Simulation summary

[MACE-MPA-0 (machine-learned potential)] rhombohedral SnAl2HfO6 (No. 146): V/N = 11.1 Å³/atom